DFT results

We ran HSE06 on Al4BAs4Sb (R3m) (remark: doubtful: it includes the strain energy of another functional's geometry) and found that its ΔE_f is -0.26 eV/atom.
When Zr2CSb (P6_3/mmc) is calculated with HSE06, the ΔE_f is -0.94 eV/atom.
We ran BLYP on Ti6InSb2 (P-62m) (remark: doubtful: it includes the strain energy of another functional's geometry) and found that its ΔE_f is -0.16 eV/atom.
When CrSbF6 (R-3) is calculated with PBEsol, the ΔE_f is -2.42 eV/atom.
When LaSbAs2O8 (I-4) is calculated with r²SCAN, the ΔE_f is -1.92 eV/atom.
When RbBeP (P-6m2) is calculated with PBEsol, the ΔE_f is -0.38 eV/atom.
We ran HSE06 on RbK2InCl4 (P2/m) and found that its ΔE_f is -1.77 eV/atom.
We ran PET-OMat-S (machine-learned potential) on ZrZnCu4 (F-43m) and found that its ΔE_f is -0.15 eV/atom.
We ran r²SCAN on MgAl2SiO6 (R-3) and found that its ΔE_f is -3.03 eV/atom.
When Hf2MnRh (P4/mmm) is calculated with HSE06, the ΔE_f is -0.37 eV/atom.
We ran mBEEF on GePb4C4Sn (I-4) and found that its ΔE_f is 1.13 eV/atom.
When A15 Zr3Au (Pm-3n) is calculated with PBEsol, the ΔE_f is -0.40 eV/atom.
When Mg3MoP4 (Pmn21) is calculated with PBEsol, the ΔE_f is -0.23 eV/atom.
We ran SevenNet-0 (machine-learned potential) on Mn2PtPd (P4/mmm) (remark: not the ground state) and found that its ΔE_f is -0.27 eV/atom.
When MgIrP (P-6m2) is calculated with PBEsol, the ΔE_f is -0.52 eV/atom.
When Cs2SrZn2S4 (C2/m) is calculated with SevenNet-l3i5 (machine-learned potential), the ΔE_f is -1.26 eV/atom.
We ran vdW-DF-cx on Cd2N2Se3S3 (P1) (remark: doubtful: it includes the strain energy of another functional's geometry) and found that its ΔE_f is 0.06 eV/atom.
When Ge5Se4Te (Immm) is calculated with PET-OMat-S (machine-learned potential), the ΔE_f is -0.17 eV/atom.
We ran MS-B86bl on BiInSb2Se6 (Imm2) (remark: doubtful: it includes the strain energy of another functional's geometry) and found that its ΔE_f is -0.04 eV/atom.
When TaNbVW (F-43m) is calculated with HSE06, the ΔE_f is 0.02 eV/atom.
When HfTi2Os3Al6 (Imm2) is calculated with vdW-DF-cx (remark: doubtful: it includes the strain energy of another functional's geometry), the ΔE_f is -0.47 eV/atom.
When La2ZnSi (Fm-3m) is calculated with BLYP, the ΔE_f is -0.41 eV/atom.
When Ti6Al2C (Fm-3m) is calculated with HSE06, the ΔE_f is -0.47 eV/atom.
When PtCuPTe2 (Cmc21) is calculated with PBEsol, the ΔE_f is -0.24 eV/atom.